HfZr3Mo2N6 (P-3m1), -0.5% biaxial strain in the (11-20) plane; PBEsol; electronic DOS in a window of about ±0.4 eV centered on the Fermi energy: 0.418 states/eV per atom; ΔE vs. the undeformed cell: 1.147 meV per atom; average of the two in-plane principal stresses (tension taken as positive): -3.016 GPa
KLiBi2O6 (R32); AM05; calculated band gap: 0.26 eV